Calculated properties

Task: estimate the r²SCAN result for GaMg4Ba (Pmma, orthorhombic).
Answer: mean E_vac for a set of vacancies 1.04 eV

Task: estimate the r²SCAN result for WScBaRbO6 (F-43m, cubic).
Answer: formation energy from the elements -3.0 eV atom⁻¹

Task: estimate the G0W0@r2SCAN (with r2SCAN's spin-orbit coupling added) result for Zn24Se6S17 (Pm).
Answer: computed min. direct gap (G0W0, incl. SOC) 3.13 eV and computed offset of the smallest direct gap above the band gap in G0W0 with SOC 0.09 eV

Q: What does r2SCAN+rVV10 give for Bi2CdZnO4BrCl (Pm)?
A: The V/N is 18 A^3/atom.

Q: What does r2SCAN+rVV10 give for In25Se24 (P-31m, trigonal)?
A: The B0 is 16 GPa.

Task: estimate the r2SCAN+U result for a MoY3O7(011) slab (C222_1, orthorhombic).
Answer: ΔE_H* (anion site) -0.91 eV

Q: What does HSE give for bismuth trioxide (P2_12_12, orthorhombic)?
A: The computed band gap is 3.3 eV.
When Bi2O3 (P21/c) is measured, the band gap is 2.8 eV (approximate).

Task: estimate the r²SCAN result for Ni3ZnC (Pm-3m).
Answer: net magnetic moment μ 0.0 Bohr magnetons per atom